DFT results

Crystal  Space group  Method  net magnetic moment μ [μB per atom]
lanthanum strontium aluminate  No. 107  r2SCAN+U  0.00
Na$_{2}$AuBi  No. 92  r2SCAN+rVV10  0.00
GdTiSi$_{2}$  No. 31  DFT (PBE)  0.00
La$_{2}$Co$_{2}$As  No. 166  DFT (PBE)  0.00
Ti$_{2}$RuBe  No. 225  r2SCAN meta-GGA  0.00
CdTi(BO$_{3}$)$_{2}$  No. 148  r2SCAN meta-GGA  0.00
Na$_{2}$RuTaO$_{6}$  No. 148  r2SCAN meta-GGA  0.00
rubidium hydroxide  No. 144  r2SCAN meta-GGA  0.00
GdPdN  No. 129  DFT (PBE)  2.31
KNiSnO$_{4}$  No. 3  r2SCAN meta-GGA  0.00
caesium selenite  No. 164  r2SCAN+rVV10  0.00
Ir$_{2}$VGa  No. 139  r2SCAN meta-GGA  0.07
Ru$_{2}$CrSi  No. 225  DFT-LDA  0.00
BiGa(BO3)2  R-3  DFT (PBE)  0.00
BaMnBiSb  No. 44  r2SCAN meta-GGA  0.00
LiBe2GaSe4  I-4  HSE06 hybrid DFT  0.00